Calculated properties

compound & case & method & remark & ¹¹⁵In hyperfine tensor average (Axx + Ayy + Azz)/3 [MHz] & smallest-magnitude eigenvalue of the In-115 hyperfine matrix [MHz] & middle eigenvalue of the In-115 hyperfine matrix (ordered by magnitude) [MHz] & ¹¹⁵In HFCC (largest-magnitude principal component) [MHz] \\
\hline
amorphous InGaZnO4 with a low mass density of 4.75 g cm⁻³ & In atom (neighbours O at 2.02, 2.04, 2.16, 2.21 and 2.41 Å; nearest metal Ga at 3.11 Å; 4.9 Å from the defect) at an O vacancy (charge +1; the missing O was bonded to 1 In and 3 Zn; nearest metals In at 2.1 Å, Zn at 2.1 Å, Zn at 2.4 Å, Zn at 3.0 Å and Zn at 3.1 Å) & HSE06 on r2SCAN geometries & not checked against measurements; a learned potential made the glass; it may ionize in a larger cell; this method's Ga and In couplings were 30 to 70% too small in two measured radicals; the isotropic part lacks core polarization; this form is never the stable one in HSE06 & 116 & 112 & 112 & 123 \\